Computed values

Task: estimate the r2SCAN result for Ga3CuAs2Te2 [P-4m2, no. 115].
Answer: mean atomic volume 25 Å³/atom

Task: estimate the r²SCAN+rVV10 result for PbLi2GeS4 [I-42m, no. 121].
Answer: mean atomic volume 21 Å³/atom

Q: What does r2SCAN give for the (11-20) surface of Mn2Ru4GaGe [R-3m] (remark: on (11−20), next to Mn and Ru)?
A: The final-state energy for H2O dissociation onto adjacent sites (r2SCAN) is -1.35 eV.

Q: What does r²SCAN+rVV10 give for Mg3O4H2 [P-3m1, no. 164]?
A: The calculated energy gap is 4.9 eV.

Q: What does r²SCAN+U give for Mn7LaBa16O32 [C2/m, no. 12]?
A: The formation energy per atom is -2.7 eV atom⁻¹.

Q: What does r²SCAN+rVV10 give for the (112) surface of Y2Cu2Zn [Immm]?
A: The E_vac − E_F is 3.6 eV.

Q: What does r²SCAN+rVV10 give for In9Ni2Rb [P6/mmm, no. 191]?
A: The calculated energy gap is 0.0 eV.

Q: What does r2SCAN give for Ca3Ag3Ga8 [Immm]?
A: The incompressibility is 69 GPa.